Q: What does RPBE ΔSCF on r²SCAN+rVV10 geometries give for a C atom (in C2H5S; bonded to 2 H, C and S) of reacted EtSH (split into C2H5S (on Mo) and H (on Mo)) on Mo(110), with half a layer of O in threefold hollows (2×1) (coverage 0.89 per nm²) (remark: its lab check passed, but had no case like this; other products may be lower)?
A: The Fermi-referenced C 1s XPS binding energy calibrated to a single measured peak is 284.64 eV.

Q: What does PBEsol ΔSCF on r²SCAN+rVV10 geometries give for a C atom (in C2H6N; bonded to 3 H and N; C-N 1.46 Å) of the adsorbed product of the step SiMe3(NMe2) → SiMe3* + NMe2* on Ru(0001)-p(2×2)-O (θ = 1/4, hcp sites) (coverage 0.99 per nm²) (remark: its lab check passed, but had no case like this; the product may have lower forms)?
A: The Fermi-referenced C 1s XPS binding energy calibrated to a single measured peak is 285.28 eV.

Task: estimate the PBEsol ΔSCF on r²SCAN+rVV10 geometries result for a C atom (in C9H17HfN2O3; bonded to 2 H, N and O) of the adsorbed product of the step O-Hf(C5H5)(NMe2)2* + O3 → O-Hf(C5H5)(NMe2)(NMeCH2-OOOH)* (earlier: HfCp(NMe2)3 binds at O-H and loses NMe2 as HNMe2) on hydroxylated (-111) surface of monoclinic HfO$_{2}$ with 2.3 terminal and 2.3 bridging OH groups per nm² (coverage 0.76 per nm²) (remark: its lab check passed, but had no case like this; the product may have lower forms).
Answer: carbon 1s ionisation energy referred to the adsorbate-free surface's vacuum level after calibration against a single measured line 291.95 eV

Task: estimate the PBEsol ΔSCF on r²SCAN+rVV10 geometries result for a C atom (bonded to 3 H and N; one of 3 alike) of intact adsorbed AlH3(NMe3) on pristine RuAl(110) (coverage 1.00 per nm²) (remark: its lab check passed, but had no case like this; partly dissociated, with a bond stretched by over 18%; the hole is probably overscreened in this small cell; a charge-transfer final state, so the main line may lie higher).
Answer: Fermi-referenced C 1s XPS binding energy calibrated to a single measured peak 286.69 eV

Task: estimate the HSE06 ΔSCF on r²SCAN+rVV10 geometries result for a C atom (bonded to 3 F and C) of gaseous trifluoroacetylacetone (enol) (Htfac) (isolated molecule).
Answer: carbon 1s ionisation energy referred to the vacuum level and calibrated against one measured line 298.50 eV and XPS chemical shift of C 1s vs. C bonded to 4 H in CH$_{4}$(g) 7.66 eV

Task: estimate the r²SCAN ΔSCF on r²SCAN+rVV10 geometries result for a C atom (bonded to H, 2 C and Ru; C-C 1.43 Å, C-Ru 2.18 Å) of gaseous (2,4-dimethylpentadienyl)(ethylcyclopentadienyl)ruthenium (Ru(EtCp)(dmpd)) (isolated molecule) (remark: its lab check passed, but lacked some of these elements).
Answer: carbon 1s ionisation energy referred to the vacuum level and calibrated against one measured line 289.97 eV, XPS chemical shift of C 1s vs. C bonded to 4 H in CH$_{4}$(g) -0.87 eV, initial-state component of the C 1s binding energy shift with respect to C coordinated by 4 H atoms in gaseous CH$_{4}$ 0.99 eV and C 1s core-level shift minus its initial-state part, relative to C bonded to 4 H in gas-phase CH$_{4}$ -1.86 eV

Q: What does RPBE ΔSCF on r²SCAN+rVV10 geometries give for a C atom (bonded to 2 O and C, and to Si of the surface) of intact adsorbed EtCOOH on bare TiSi$_{2}$ (001) substrate (C54 phase) (coverage 0.64 per nm²) (remark: its lab check passed, but had no case like this; the thin slab distorts; the surface is metastable, as it has a lower form; a bond of the surface opens)?
A: The Fermi-referenced C 1s XPS binding energy calibrated to a single measured peak is 287.13 eV.

Task: estimate the PBEsol ΔSCF on r²SCAN+rVV10 geometries result for a C atom (bonded to 2 H and 2 C; one of 4 alike) of gaseous 1,5-cyclooctadiene (cod) (isolated molecule).
Answer: carbon 1s ionisation energy referred to the vacuum level and calibrated against one measured line 290.52 eV and XPS chemical shift of C 1s vs. C bonded to 4 H in CH$_{4}$(g) -0.32 eV